Q: What does PBEsol give for ZnGa2SnN4 (I-42m) (remark: doubtful)?
A: The ⟨ε∞⟩ is 7.379 and the static refractive index n(0) averaged over directions is 2.716.

Task: estimate the PBEsol result for Sc2InYN4 (P2/m, #10) (remark: doubtful).
Answer: ⟨ε∞⟩ 10.37 and static refractive index n(0) averaged over directions 3.220